compound & space group & system & functional & remark & result \\
\hline
adsorbate-free Mo(110) & - & surface Mo atom (bonded to 10 Mo, and to 2 C and O of the adsorbate; 0.3 Å above the adsorbate-free surface's top heavy atom) beside the adsorbed product of the step W(CO)5* → W(CO)4* + CO* (earlier: W(CO)6 dissociates at its bond to CO), surface concentration Γ = 0.89 nm⁻² & PBEsol ΔSCF on r²SCAN+rVV10 geometries & its lab check passed, but had no case like this; the product may have lower forms & E_B(Mo 3d5/2) (E_F = 0, calibrated to one experimental line) 228.12 eV; Mo 3d5/2 relative binding energy (substrate line set to zero) 0.23 eV \\
amorphous MoO3 with 4.1 OH per nm² (a model of molybdenum's native oxide) & - & reaction O-H* + Hf(MeCp)2Me(OMe) → O-Hf(MeCp)2Me* + MeOH (Hf(MeCp)2Me(OMe) = methoxo(methyl)bis(methylcyclopentadienyl)hafnium), 1.46 nm² cell & optB88-vdW//r²SCAN+rVV10 & not checked against measurements; one patch of a glass that a learned potential made & net reaction energy with reactants and products at infinite separation -1.21 eV \\
amorphous 10:1:1 indium-gallium-zinc oxide & - & O atom (bonded to 3 In at 2.05 to 2.16 Å), non-defective cell, melt-quench realization 4 & r²SCAN with semicore states & such values missed their lab check; a learned potential made the glass & ¹⁷O C_Q 4.64 MHz \\
Ni & Fm-3m & interstitial O, ferromagnetic, under 1 bar each of H2O and H2, if no compound forms & RPBE & this method missed its lab check on heats of solution & log₁₀ solubility of O (O/host atomic ratio) at 100 °C -43.3; log₁₀ solubility of O (O/host atomic ratio) at 400 °C -24.9; log₁₀ solubility of O (O/host atomic ratio) at 800 °C -16.2 \\